GGA-PBE predicts that CdAl₂HfO₆ in P3̄m1 (+3% (0001) biaxial strain, out-of-plane dimension fixed) has a strain energy Es of 19.74 meV atom⁻¹ and an average in-plane stress (tensile positive) of 8.834 GPa.
Tersoff (force field) predicts that ordered Ge₀.₇₅Si₀.₂₅ in P3m1 (under biaxial strain of +0.75% in the (0001) plane) has a strain energy Es of 1.464 meV atom⁻¹ and an average in-plane stress (tensile positive) of 1.408 GPa.
SevenNet-l3i5 (machine-learned potential) predicts that TiNbC2 in P4/mmm (+4.5% biaxial strain in the (001) plane) has a strain energy Es of 84.83 meV atom⁻¹ and an average in-plane stress (tensile positive) of 25.29 GPa.
PET-OMat-S+D3(BJ) (machine-learned potential) predicts that iron diboride in Pnma (+2% (010) biaxial strain, out-of-plane dimension fixed) has a strain energy Es of 12.86 meV atom⁻¹ and an average in-plane stress (tensile positive) of 13.93 GPa.
PET-MAD-S 1.6 (machine-learned potential) predicts that Ge₂SiC in Cm (ε = +4.5% along [001], all other strain components zero) has a strain energy Es of 21.97 meV atom⁻¹ and an applied uniaxial stress (σ > 0 for tension) of 9.245 GPa.
PBE+D3(BJ) gives Si2N2O in Cmc21 (+1% biaxial strain in the (001) plane) a strain energy Es of 1.875 meV atom⁻¹ and an average in-plane stress (tensile positive) of 2.525 GPa.
PET-OMAD-S (machine-learned potential) gives Hf₃NbO₈ in Pmm2 (-1.5% uniaxial strain parallel to [001]) a strain energy Es of 2.377 meV atom⁻¹ and an applied uniaxial stress (σ > 0 for tension) of -4.927 GPa.
r²SCAN gives InAlO3 in R32 (+2.25% uniaxial strain along [0001], other dimensions held) a strain energy Es of 4.666 meV atom⁻¹ and an applied uniaxial stress (σ > 0 for tension) of 6.925 GPa.
GGA-PBEsol predicts that TiPtSi in Pnma (+3% biaxial strain in the (001) plane, other dimensions held) has a strain energy Es of 33.56 meV atom⁻¹ and an average in-plane stress (tensile positive) of 11.70 GPa.
r²SCAN+rVV10 predicts that HfNb₄C₅ in R3̄m (under biaxial strain of -1.2% in the (0001) plane) has a strain energy Es of 6.660 meV atom⁻¹ and an average in-plane stress (tensile positive) of -7.709 GPa.
PET-OMAD-S (machine-learned potential) predicts that ordered Si₀.₂₅Ge₀.₇₅O₂ in C2 (ε = +2% along [010], all other strain components zero) has a strain energy Es of 0.652 meV atom⁻¹ and an applied uniaxial stress (σ > 0 for tension) of 0.758 GPa.
rVV10 gives ordered MoS₁.₅Te₀.₅ in P3m1 (+0.5% uniaxial strain parallel to [112̄0]) a strain energy Es of 0.262 meV atom⁻¹ and an applied uniaxial stress (σ > 0 for tension) of 0.813 GPa.
PET-OMat-S (machine-learned potential) predicts that MnP-type chromium(III) phosphide (under biaxial strain of -1.5% in the (100) plane) has a strain energy Es of 5.553 meV atom⁻¹ and an average in-plane stress (tensile positive) of -4.967 GPa.
GGA-PBE gives Re₃B in Cmcm (ε = -2.4% along [100], all other strain components zero) (remark: doubtful) a strain energy Es of 14.49 meV atom⁻¹.
PET-OMAD-S (machine-learned potential) predicts that ScCu₂PS₂ in I4/mmm (-2% uniaxial strain parallel to [100]) has a strain energy Es of 2.150 meV atom⁻¹ and an applied uniaxial stress (σ > 0 for tension) of -1.922 GPa.
MACE-MPA-0 (machine-learned potential) predicts that Ti₂CuAl₃ in Cm (under biaxial strain of -1.5% in the (010) plane) has a strain energy Es of 3.313 meV atom⁻¹ and an average in-plane stress (tensile positive) of -2.380 GPa.
PET-OMat-S (machine-learned potential) predicts that iron palladium in R3̄m (under biaxial strain of -3% in the (101̄0) plane) has a strain energy Es of 22.01 meV atom⁻¹ and an average in-plane stress (tensile positive) of -8.867 GPa.
GGA-PBE gives lead zirconate titanate 50/50 in R3m (under biaxial strain of +1.6% in the (0001) plane) (remark: doubtful: it includes the strain energy of another functional's geometry) a strain energy Es of -2.704 meV atom⁻¹.
GGA-PBEsol predicts that wurtzite zinc monoselenide in P6₃mc (+1% uniaxial strain parallel to [0001]) has a strain energy Es of 0.596 meV atom⁻¹ and an applied uniaxial stress (σ > 0 for tension) of 1.095 GPa.
PET-OMat-S (machine-learned potential) predicts that a sheet of GeBi₂Te₄ (biaxial strain ε∥ = +1%) has a strain energy Es of 1.067 meV atom⁻¹ and an average in-plane stress (tensile positive) of 0.719 N/m.
PET-OMAD-S (machine-learned potential) predicts that PbCdS₂O₆ in Pm (under biaxial strain of -0.75% in the (001) plane) has a strain energy Es of 0.492 meV atom⁻¹ and an average in-plane stress (tensile positive) of -0.802 GPa.
rev-vdW-DF2 predicts that rock salt lithium hydride (under biaxial strain of -1% in the (001) plane) has a strain energy Es of 0.705 meV atom⁻¹ and an average in-plane stress (tensile positive) of -0.967 GPa.
GGA-PBE predicts that Ge3Si3N8 in P-6 (+2% biaxial strain in the (0001) plane) has a strain energy Es of 12.86 meV atom⁻¹ and an average in-plane stress (tensile positive) of 8.648 GPa.
SevenNet-l3i5 (machine-learned potential) gives Na₂MnCl₄ in Pbam (-1.5% uniaxial strain parallel to [001]) a strain energy Es of 0.599 meV atom⁻¹ and an applied uniaxial stress (σ > 0 for tension) of -0.559 GPa.
non-SCC DFTB (tight binding) predicts that high quartz (silicon(IV) oxide) (-3.6% (112̄0) biaxial strain, out-of-plane dimension fixed) has a strain energy Es of 37.89 meV atom⁻¹ and an average in-plane stress (tensile positive) of -13.80 GPa.
SevenNet-0 (machine-learned potential) predicts that a sheet of germanium(II) telluride (biaxial strain ε∥ = +0.5%) has a strain energy Es of 0.292 meV atom⁻¹ and an average in-plane stress (tensile positive) of 0.195 N/m.
PET-OMAD-S (machine-learned potential) predicts that WS2 in P21/c (-3% uniaxial strain along [001], other dimensions held) has a strain energy Es of 6.627 meV atom⁻¹ and an applied uniaxial stress (σ > 0 for tension) of -4.994 GPa.
PET-OMat-S (machine-learned potential) gives tetragonal germanium oxide (shear strain of +1.12% between the [110] and [001] directions) a strain energy Es of 0.524 meV atom⁻¹ and a shearing stress (τ) of 1.512 GPa.
SevenNet-0 (machine-learned potential) predicts that manganese monosulfide in R3̄m (under biaxial strain of +1.6% in the (0001) plane) has a strain energy Es of 2.902 meV atom⁻¹ and an average in-plane stress (tensile positive) of 1.701 GPa.
SevenNet-l3i5 (machine-learned potential) gives wurtzite copper monochloride in P6₃mc (+1% (0001) biaxial strain, out-of-plane dimension fixed) a strain energy Es of 1.316 meV atom⁻¹ and an average in-plane stress (tensile positive) of 1.049 GPa.
GGA-PBEsol predicts that SnGeSiN₄ in Pm (ε = +1% along [100], all other strain components zero) has a strain energy Es of 0.597 meV atom⁻¹ and an applied uniaxial stress (σ > 0 for tension) of 1.776 GPa.
Stillinger-Weber (force field) predicts that ordered Cd₀.₅Hg₀.₅S in P4̄m2 (-2% uniaxial strain parallel to [110]) has a strain energy Es of 2.138 meV atom⁻¹ and an applied uniaxial stress (σ > 0 for tension) of -1.356 GPa.